Simulation summary

RPBE//rev-vdW-DF2 run on the reaction Al(CH2CHCH2)(CH3)2* → Al(CH3)2* + CH2CHCH2* on Al/Co-terminated CoAl(110) (remark: only an estimate, as no saddle converged) finished: energy of the transition state relative to the gas-phase reactant = -1.25 eV
LDA run on (Mg, Ta) co-doped rutile TiO2 with 1 Mg and 2 Ta on Ti sites in 8 formula units, clamped single-domain crystal at 0 K, lowest-energy atomic arrangement found, optimized at zero stress, space group Imm2, referred to ideal rutile axes a ≤ b (remark: the same calculation in r2SCAN+rVV10 missed its lab check; functionals disagree on how polar it is; the cell is polar, so this may be a frozen ferroelectric's response; undoped rutile TiO2 comes out much too soft) finished: permittivity between fields of ±1 MV/cm (along c) = 130, polarization induced by 1 MV/cm (along c) = 11.38 μC/cm², energy density stored at 1 MV/cm (along c) = 5.40 J/cm³
r²SCAN+rVV10//rev-vdW-DF2 run on RhSi(1 0 2) surface (space group No. 62), outer planes as cut: Si/Rh/Si/Rh at depths of 0.0/0.1/0.4/0.9 Å, axes: 5.6 × 3.1 × 6.4 Å (remark: not checked against measurements) finished: work function = 4.89 eV
HSE06 run on a Si dangling bond (backed by two O and one Si) near the interface of SiO2 on Si0.75Ge0.25(110) strained to Si, 1.4 Å into the amorphous SiO2 from interface 1 (remark: one site in one model; one charge is only metastable; this method missed its lab check) finished: transition level above valence band of Si0.75Ge0.25 (0/-1) = 1.23 eV
r²SCAN run on Ir-for-Pd substitution in amorphous Pd78Cu6Si16, averaged over the different sites (remark: not checked against measurements; a learned potential made the glass) finished: substitution energy (against bulk Ir and bulk Pd) = 0.84 eV
optB88-vdW//r²SCAN+rVV10 run on native oxide of Co metal (wurtzite CoO(0001) model, 5.7 bridging OH groups per nm²), (dimethylamino)trimethylsilane adsorbed, cell footprint 1.40 nm² (remark: not checked against measurements; this method nearly closes the oxide's gap) finished: molecular adsorption energy (negative if bound) = -0.88 eV
ωB97M(2) with measured sublimation enthalpies run on reaction Ru(acac)3(g) + 3/2 SiH4(g) → Ru(s) + 3/2 SiH3OC(CH3)(CHC(CH3)(O))(g) + 3 C2H4(g) + 3/2 CO2(g), acac: acetylacetonate (remark: the same calculation in ωB97M-V missed its lab check) finished: reaction enthalpy at 298 K = 0.37 eV
HSE06 on r²SCAN geometries run on amorphous mixed oxide of indium, gallium and zinc in the atomic proportions 3:2:1, O atom (bonded to 2 Ga and 1 Zn at 1.79 to 1.95 Å), pristine, quenched model 1 (remark: such values missed their lab check; a learned potential made the glass) finished: quadrupole coupling C_Q of ¹⁷O = 4.18 MHz
rev-vdW-DF2 run on Mo(NH3)Br adsorbed on Mo/N-terminated β-Mo2N(001) finished: net Bader charge on the adsorbate = -0.08 e, work function change on adsorption (one adsorbate per 1.08 nm²) = -0.83 eV, highest harmonic wavenumber of the adsorbate = 3443 cm-1
r²SCAN+rVV10 run on surface site with coordination number 5 on α-AlF3(01-12), reaction AlBr* + 2 F* → Al vacancy + AlF2Br(g) at a top Al atom (originally bonded to 5 F), simulation cell with a 1.92 nm² cross-section parallel to the surface (remark: not checked against measurements; a state may be metastable) finished: desorption energy of the etch product = 4.86 eV
r²SCAN-D4/SMD//B3LYP-D4 run on In-O bond breaking by acid hydrolysis (H3O⁺, aqueous) in the InF2(H2O)-OIn(OH)2(H2O) cluster model of In2O3, reactants plus 3 explicit H2O, etchant conc. 1 M, hydrolysis route (remark: this method missed its lab check; the change with temperature is unreliable; the metal has fewer neighbors than in many solids, so may react far more easily than its film; the metal may hold too few waters; ωB97M-V's barriers on metals are below measured ones; forms with a further bridge, which can be much lower, were left out) finished: log10 of the Eyring rate per bond in s⁻¹ (80 °C, 1 mol/L of etchant) = 5.6, log10 of the Eyring rate per bond in s⁻¹ (160 °C, 1 mol/L of etchant) = 6.7
RPBE//r²SCAN+rVV10 run on SiO2(101) surface (α-cristobalite) bearing 4.9 OH/nm² as single silanols, reaction O-MoCl4* + AlEt3 → O-MoEtCl3* + AlEt2Cl (ligand swap with a co-reactant; following O-H* + MoCl5 → O-MoCl4* + HCl; the grafted Mo is bonded to one O of the surface), cell cross-section 1.63 nm² parallel to the surface (remark: not checked against measurements; no saddle was found; the barrier from the intact adsorbed state is unknown) finished: overall barrier (largest rise from any state to a later one, desorption included) = 0.00 eV
RPBE on r²SCAN+rVV10 geometries run on metal-ferroelectric-metal stack of (001)-oriented P4mm PbTiO3 and Pt(001) electrodes at zero bias, 25 cation planes thick, ending in PbO, fcc Pt strained to fit the film, abrupt single-domain model (remark: the same calculation in r2SCAN+rVV10 missed its lab check; includes any change in the interface's bonding) finished: change in the electron barrier on polarization switching (pointing away from the electrode minus toward it) = 0.35 eV
HSE06 run on monoclinic ZrO2 (space group No. 14), vacant zirconium site (Va(Zr)), charge -1, spin 1/2, about C1 symmetry, nucleus: Zr with 7 O at 2.04 to 2.39 Å, 3.34 Å from the atom with the most spin (remark: the state is in doubt; the isotropic part is numerically unsure by about 3 MHz; the isotropic part lacks core polarization) finished: principal ⁹¹Zr hyperfine value (smallest in size) = 2.22 MHz, principal ⁹¹Zr hyperfine value (middle in size) = 2.74 MHz, principal ⁹¹Zr hyperfine value (largest in size) = 2.87 MHz
PBEsol run on antipolar orthorhombic (Pbca) Hf0.5Zr0.5O2 with B on 6.25% of the cation sites and compensating vacancies on 1.56% of the O sites, stress-free, one quasi-random Hf15Zr15B2O63 cell (remark: not checked against measurements) finished: shortest edge of the pseudocubic cell = 5.041 Å, middle edge of the pseudocubic cell = 5.041 Å, longest edge of the pseudocubic cell = 5.217 Å
r²SCAN run on sinoite (Si2N2O), oxygen-vacancy pair (O(N)–Va(N)), global-minimum configuration found for each charge state (remark: not checked against measurements) finished: relaxation volume (charge -1, Fermi level at the valence band top) = 4.7 Å³, relaxation volume (charge -1, Fermi level at the conduction band bottom) = -6.0 Å³
PBEsol ΔSCF on r²SCAN+rVV10 geometries run on adsorbate-free Si(100) with buckled Si-Si dimers in a p(2×2) arrangement, Si atom (in Br3Si; bonded to 3 Br, and to Si of the surface) of reacted SiBr4 (split into Br3Si (on Si) and Br (on Si)), surface coverage 0.85 nm⁻² (remark: not checked against measurements; other products may be lower) finished: core-level Si 2p3/2 binding-energy shift (relative to Si bonded to 4 Br in gaseous SiBr4) = -2.56 eV
CCSD(T)//PBE0-D3(BJ) run on the gas-phase reaction Ir(C5Me5)(C2H4)2 → Ir(C2H4)2 + C5Me5 (remark: not checked against measurements) finished: bond dissociation enthalpy at 298 K = 382.1 kJ/mol
r²SCAN ΔSCF on r²SCAN+rVV10 geometries run on (-111)-oriented monoclinic HfO2 after surface hydroxylation (2.3 × 10¹⁴ terminal and 2.3 × 10¹⁴ bridging OH groups/cm²), surface Hf atom (bonded to 6 O, and to F of the adsorbate; 1.5 Å below the adsorbate-free surface's top heavy atom; one of 3 alike) beside the adsorbed product of the step O-H* + WF6 → O-WF5* + HF, surface coverage 0.76 nm⁻² (remark: its lab check passed, but had no case like this; its calibration, in a metal, may not carry over; the product may have lower forms; less sure for a transition metal in a compound) finished: core-level Hf 4f7/2 binding energy (from the vacuum level of the adsorbate-free surface, calibrated to one measured line) = 21.62 eV
rev-vdW-DF2 with HSE06 band edges run on GaN, interstitial carbon (C(i)), μi = μi(pure element) for every species (remark: a lower state may be missing; not checked against measurements) finished: formation energy with Fermi level in mid gap = 5.08 eV, most stable charge with Fermi level in mid gap = 1 e
rev-vdW-DF2//r²SCAN+rVV10 run on amorphous HfF4, reaction Hf* + 4 F* + 2 HNMe2(g) → Hf vacancy + HfF2(NMe2)2(g) + 2 HF(g) at a top Hf atom (originally bonded to 6 F), simulation cell with a 1.39 nm² cross-section parallel to the surface (remark: r2SCAN+rVV10 missed its lab check on which materials etch; one site of one small amorphous model) finished: overall reaction energy per atom removed = 4.39 eV
PBEsol (partly with r²SCAN force constants) + T-matrix and Boltzmann transport run on zinc-blende GeSi (space group F-43m), Br on Ge's site, ordered model, charge +1, no free-carrier scattering, 1e20 defects/cm³ (remark: the same calculation in r2SCAN missed its lab check on dopants that give free carriers; rough, as its electronic state depends on the k-points; the real, disordered material conducts heat much less well) finished: lattice thermal conductivity at 300 K (with only the defect's mass change) = 107 W/(m K), lattice thermal conductivity at 300 K (with only the defect's force-constant change) = 33.8 W/(m K)
r²SCAN+rVV10 run on CF2 on rutile SnO2(110) with a fluorinated surface of 4.7 terminal and 4.7 bridging F per nm², adsorbed without dissociation, 0.78/nm² (remark: at best metastable, as a reacted form is lower in r2SCAN+rVV10; a bond of the surface opens) finished: net Bader charge on the adsorbate = 0.20 e, vacuum level shift on adsorption = -0.21 eV
B2GP-PLYP-D3(BJ)//ωB97X-D3(BJ) run on the gas-phase dissociative electron attachment e⁻ + Zr(NEtMe)3 → Zr(NEtMe)2⁻ + NEtMe (remark: not checked against measurements; spin-contaminated) finished: thermochemical threshold energy at 0 K = 3.66 eV
PBE0-D3(BJ) run on gaseous V(iBu)Cl3 finished: V-C distance (centre to ligand) = 1.971 Å, shortest V-Cl distance (centre to ligand) = 2.147 Å, longest V-Cl distance (centre to ligand) = 2.167 Å, intrinsic atomic orbital charge on the central V = 1.19 e, Bader charge on the central V = 1.79 e
r²SCAN run on a-InZnO (In:Zn = 1:3), Zn atom (bonded to 4 O at 1.93 to 2.06 Å), pristine, quenched model 3 (remark: such values missed their lab check; a learned potential made the glass) finished: quadrupole coupling C_Q of ⁶⁷Zn = -13.7 MHz, field-gradient asymmetry η = 0.56
r²SCAN+rVV10//rev-vdW-DF2 run on gaseous GaC4Cl2H10N in the saturated vapor over solid Ga2(NHtBu)2Cl4, molecular crystal, space group P21/c, 2 formula units per primitive cell (remark: the same calculation in rev-vdW-DF2 missed its lab check on differences between like compounds; melting and decomposition are ignored; a very soft mode may overstate the entropy and pressure) finished: mole fraction (at the temperature where the vapor pressure is 1 Torr) = 3.6e-08
LDA on r²SCAN+rVV10 geometries run on a free-standing (001) film of 6 cation layers cut from polar orthorhombic (Pca21) Hf0.5Zr0.5O2, polar axis c, Hf and Zr in alternate planes, 1×2 cell, with 1 × (OH⁻ added on the positive face and H⁺ added on the negative face) per 53 Å² cell (remark: not checked against measurements; sensitive to the arrangement of H) finished: vacuum level at the polarization's positive face minus that at its negative face = 1.00 eV
r²SCAN run on asymmetric 44.4° grain boundary (1 -11 5)/(-1 -1 1) (Σ21) in CsCl-type RhAl (remark: not checked against measurements) finished: grain boundary energy = 1.7 J/m²
r²SCAN run on a-InGaO (In:Ga = 2:1), O atom (bonded to 3 In and 1 Ga; 3.93 Å from the defect) at an O vacancy holding one H (charge +1; as H on metal; the missing O was bonded to 2 In and 1 Ga; nearest metals Ga at 1.9 Å, In at 2.0 Å, In at 2.1 Å, Ga at 3.4 Å and In at 3.6 Å) (remark: not checked against measurements; a learned potential made the glass; without the cell's charged background, about 0.2 eV higher per unit of positive charge; with the core hole its sign may differ) finished: initial-state O 1s binding-energy shift (relative to its element's mean in the defect-free film) = 0.90 eV, initial-state O 1s binding-energy shift (relative to the same atom without the defect) = 0.45 eV
PBEsol run on Σ39 (111) twist grain boundary in fcc Al (remark: not checked against measurements) finished: work of separation = 1.68 J/m²
r²SCAN+rVV10//rev-vdW-DF2 run on decomposition of CH3Cl* into CH3* and Cl* over Ni/Si-terminated NiSi(010) (lattice constants ordered b < a < c) (remark: not checked against measurements) finished: reaction energy (each species adsorbed separately) = -2.36 eV